Simulation summary

crystal  system  method  remark  result
low-density SiO2 glass  reaction Si-O + HF → Si-F + H-O of one molecule with one Si-O bond, at the bond giving the lowest saddle point located  r2SCAN+rVV10  barely checked against measurements; the glass is a bond-switching model; probably about 0.2 eV too low, to judge by coupled cluster on molecules; the attacked bond doesn't fully break  E_a (from the molecule's lowest state next to the bond) 0.72 eV
am-InGaZnO4  O atom (bonded to 1 In, 1 Ga and 2 Zn; 3.02 Å from the defect) at an O vacancy (charge 0; the missing O was bonded to 1 In and 3 Zn; nearest metals Zn at 1.7 Å, Zn at 1.9 Å, In at 2.0 Å, Zn at 2.5 Å and Ga at 3.5 Å)  HSE06 on r2SCAN geometries  such values missed their lab check; a learned potential made the glass; it may ionize in a larger cell; the sign means little, as η is near 1  C_Q(¹⁷O) -3.78 MHz
P at the Σ5 (001) twist grain boundary in bcc Mo  substituting for Mo, 2.01 solute atoms per nm²  DFT (r2SCAN)  the solute changed the boundary's structure  minimum P-Mo internuclear distance 2.47 angstrom; q_Bader(P solute) -1.15 e; solute-induced expansion normal to the boundary (relative to the clean boundary) -0.04 angstrom
(2×1)-reconstructed Si(100) surface with each dimer atom capped by one Cl  surface Si atom (bonded to Cl and 2 Si, and to O of the adsorbate; 1.9 Å below the adsorbate-free surface's top heavy atom) beside reacted acetone (inserted into a surface Si-Si bond), adsorbed at a surface density of 0.85 × 10¹⁴ per cm²  HSE06 ΔSCF on r2SCAN+rVV10 geometries  other products may be lower  silicon 2p3/2 ionisation energy referred to the adsorbate-free surface's vacuum level after calibration against a single measured line 106.57 eV; Si 2p3/2 core-level shift with respect to the substrate line 1.50 eV
180° domain wall on the (010) plane of Pca2_1 HfO2  Pbca-like wall (tetragonal pattern reversed, polar layers in register), +2% biaxial strain across the polar axis  r2SCAN+rVV10  not checked against measurements  domain wall energy density 9.4 mJ/m²; barrier for the whole domain wall to move one step, with oxygen crossing the cation plane 257.8 mJ/m²; field that removes the barrier for the whole wall to move at 0 K (with oxygen crossing the cation plane) 15 MV/cm; wall polarization change ΔP, with oxygen crossing the cation layer 141.3 μC cm⁻²; domain-wall expansion (wall-normal) -4 pm
H-transfer step from adsorbed Ru(CH2CHCHCH2) to the Ru(0001) surface, Ru(CH2CHCHCH2)* → Ru(CH2CHCHCH)* + H*  -  optB88-vdW//rev-vdW-DF2  this method puts whole depositions too far uphill  reaction energy with each species adsorbed separately -0.22 eV
bare α-Al2O3(0001)  etch step HBr(g) → Br (on 1 Al) + H (on 1 O) (HBr splitting its H-Br bond, starting over Al and O), 1.37 nm² cell  r2SCAN+rVV10  -  zero-point contribution to the reaction energy, referenced to the separated reactants and taken to the product 0.18 eV
gaseous AlMe(acac)  name: (acetylacetonato)(methyl)aluminium  ωB97M-V//ωB97X-D3(BJ)  -  E(cation//cation) − E(cation//neutral) -1.22 eV